First-principles data

Calculations on gaseous PBr⁻ (anion of: phosphorus monobromide) with ωB97M-V//ωB97X-D3(BJ) yield a 2S+1 (ground state) of 2. With DD-PBE0 on HSE06 geometries, we obtain for the (V(N)–V(Al)) defect complex in AlN (charge +1, spin 1/2, about C1 symmetry, nucleus: N with 4 Al at 1.88 to 1.90 Å, 2.91 Å from the atom with the most spin, the lower in isotropic coupling's size of 2 such) a ¹⁴N Fermi contact hyperfine constant of 3.44 MHz, a nitrogen-14 anisotropic hyperfine parameter (A∥ − a)/2 of 1.83 MHz, an e²Qq/h (¹⁴N) of -0.09 MHz and a local spin population from Voronoi analysis of 0.031 electrons. With ωB97X-D3(BJ), we obtain for gaseous NiCl2(py) (name: dichloro(pyridine)nickel) a Hirshfeld charge on Ni of 0.34 e, a per-atom Cl Hirshfeld charge of -0.30 e, a Hirshfeld charge on the pyridine ligand of 0.27 e, a Hirshfeld ρ_s(Ni) of 1.70, a Hirshfeld spin population ρ_spin of each Cl of 0.11 and a Hirshfeld spin population on the pyridine ligand of 0.07. Calculations on the gas-phase reaction between SnCl4 and SiCl2 yielding the insertion product Sn(SiCl3)Cl3 with ωB97M-V//ωB97X-D3(BJ) yield an enthalpy change of the reaction at 298 K of -174.0 kJ mol⁻¹, a Gibbs free energy change for the reaction at 100 °C and 1 bar of -112.4 kJ mol⁻¹, a Gibbs free energy change for the reaction at 200 °C and 1 bar of -94.7 kJ mol⁻¹, a Gibbs free energy change for the reaction at 300 °C and 1 bar of -77.0 kJ mol⁻¹ and a Gibbs free energy change for the reaction at 400 °C and 1 bar of -59.3 kJ mol⁻¹.